| Crystal | Case | Functional | Remark | Difference in gas-referenced transition-state energy between the covered and clean surfaces (covered − clean) [eV] |
|---|---|---|---|---|
| Si3H8* → SiH3SiH2* + SiH3* on Si-terminated Mo3Si(110) with 8.9 preadsorbed Si atoms/nm² | A = 1.35 nm² | r²SCAN+rVV10//rev-vdW-DF2 | the same calculation in rev-vdW-DF2 missed its lab check on clean surfaces' barriers; it binds differently on the clean surface | 1.95 |
| the reaction AlH3(N(CH3)3)* → AlH2(N(CH3)3)* + H* on Ru(0001) precovered with 11.8 F per nm² | 1.02 nm² cell | r²SCAN+rVV10//rev-vdW-DF2 | the same calculation in rev-vdW-DF2 missed its lab check on clean surfaces' barriers; the saddle has no imaginary mode on a rigid slab; the saddle is mainly another motion than the bond's breaking; the clean surface's value is doubtful | 0.38 |
| Ir(acac)(CO)2* = Ir(CO)2* + acac* on Ir(211) (Si precoverage 2.2 nm⁻²) | 1.82 nm² cell, acac: acetylacetonate | rev-vdW-DF2 | this method missed its lab check on clean surfaces' barriers; the saddle has no imaginary mode on a rigid slab; it binds differently on the clean surface | 1.66 |
| surface reaction SiH3CH3* → CH3* + SiH3* on NiSi(111) (Ni/Si termination) precovered with 0.6 iPr-dad/nm² | 1.54 nm² cell, iPr-dad: 1,4-diisopropyl-1,4-diazabutadiene | rev-vdW-DF2 | this method missed its lab check on clean surfaces' barriers; a lower path, on which other bonds change too, may exist; the clean surface was searched harder than the layer; the clean surface's cell may differ in width; it binds differently on the clean surface | 0.40 |
| elementary step CH3CH2I* → CH2CH2I* + H* on PF3-covered Mo(110) with 3.6 preadsorbed PF3 per nm² | A = 1.12 nm² | RPBE//rev-vdW-DF2 | the clean surface's value is doubtful; the saddle is mainly another motion than the bond's breaking; further bonds break past the saddle | 0.24 |
| the reaction Mo((CH3)3CN)2(N(CH3)2)2* → Mo((CH3)3CN)2(N(CH3)2)* + N(CH3)2* on Si-terminated tetragonal MoSi2(112) precovered with 1.8 (CH3)3CN per nm² | 1.65 nm² cell | r²SCAN+rVV10//rev-vdW-DF2 | the same calculation in rev-vdW-DF2 missed its lab check on clean surfaces' barriers; the barrier may be far too high, as the path may not begin at the reactant's lowest pose; the surface itself rearranges; the layer rearranges into a higher form than its reference, and a lower one may exist; the clean surface was searched harder than the layer | 2.00 |
| reaction Rh(EtCp)(chd)* → Rh(cyclo[C(CHCH3)CHCHCHCH])(chd)* + H* on Rh(211) precovered with 7.3 CO per nm² | 1.78 nm² cell, chd: 1,3-cyclohexadiene | r²SCAN+rVV10//rev-vdW-DF2 | the same calculation in rev-vdW-DF2 missed its lab check on clean surfaces' barriers; the slab's lower magnetic state isn't used; it binds differently on the clean surface | 0.92 |
| the reaction OH* → H* + O* on Al/Rh-terminated RhAl(110) precovered with 5.9 Al(CH3) per nm² | 1.01 nm² cell | r²SCAN+rVV10//rev-vdW-DF2 | the same calculation in rev-vdW-DF2 missed its lab check on clean surfaces' barriers; the layer rearranges into a higher form than its reference, and a lower one may exist; only an estimate, as no saddle converged | 0.90 |
| the reaction RuO4* → RuO3* + O* on Ru/Si-terminated CsCl-type RuSi(110) precovered with 12.3 O per nm² | 0.97 nm² cell | optB88-vdW//rev-vdW-DF2 | the same calculation in rev-vdW-DF2 missed its lab check on clean surfaces' barriers; the layer has a lower arrangement that the search missed; the barrier may be too high, as the path starts above the reactants' lowest state; the surface itself rearranges; the layer rearranges into a higher form than its reference, and a lower one may exist; the search may have missed a lower arrangement of the layer; may include a further rebuilding of the surface; an earlier saddle may be higher | 0.21 |
| the reaction SiH3CH3* → CH3* + SiH3* on Co/Si-terminated CoSi(100) precovered with 1.9 (EtCp) per nm² | 1.56 nm² cell | RPBE//rev-vdW-DF2 | the clean surface was searched harder than the layer; the clean surface's cell may differ in width; the clean surface's value is doubtful | 0.19 |
| SiH2I2* dissociation to SiHI2* + H* over Si-precovered, Si-terminated TaSi2(10-12) (11.8 adatoms/nm²) | A = 1.53 nm² | optB88-vdW//rev-vdW-DF2 | the same calculation in rev-vdW-DF2 missed its lab check on clean surfaces' barriers; it binds differently on the clean surface; the clean surface's value is doubtful | 0.69 |
| Ni(CH2CHCH2)2* scission to Ni(CH2CHCH2)(CH2CHCH)* + H* over Ni-terminated δ-phase Ni2Si (100) (lattice axes b < a < c) carrying 2.9 preadsorbed CH2CHCH2 per nm² | A = 1.05 nm² | optB88-vdW//rev-vdW-DF2 | the same calculation in rev-vdW-DF2 missed its lab check on clean surfaces' barriers; the layer rearranges into a higher form than its reference, and a lower one may exist; it binds differently on the clean surface | 2.17 |
| reaction Ti(N(CH3)2)2Cl2* → Ti(CH3NCH2)(N(CH3)2)Cl2* + H* on Al-terminated Al3Ti(110) precovered with 7.1 CH3 per nm² | A = 1.4 nm² | optB88-vdW//rev-vdW-DF2 | the same calculation in rev-vdW-DF2 missed its lab check on clean surfaces' barriers; the layer has a lower arrangement that the search missed; the program warned about an electronic state; the search may have missed a lower arrangement of the layer; the layer is metastable; it binds differently on the clean surface | 1.79 |
| reaction AlH3(N(CH3)3)* → AlH3* + N(CH3)3* on Al/Co-terminated CoAl(110) precovered with 3.3 CH2CHCH2 per nm² | A = 0.91 nm² | r²SCAN+rVV10//rev-vdW-DF2 | the same calculation in rev-vdW-DF2 missed its lab check on clean surfaces' barriers; the clean surface was searched harder than the layer; only an estimate, as no saddle converged; the slab's lower magnetic state isn't used | 0.28 |
| Nb(CH3)3Cl2* → Nb(CH3)2Cl2* + CH3* on NbSi2(10-12) with Si termination and a CH3 precoverage of 6.5 per nm² | A = 1.53 nm² | optB88-vdW//rev-vdW-DF2 | the same calculation in rev-vdW-DF2 missed its lab check on clean surfaces' barriers; the barrier may be far too high, as the path may not begin at the reactant's lowest pose; the saddle has no imaginary mode on a rigid slab; the surface itself rearranges; the layer rearranges into a higher form than its reference, and a lower one may exist; may include a further rebuilding of the surface; it binds differently on the clean surface | 2.44 |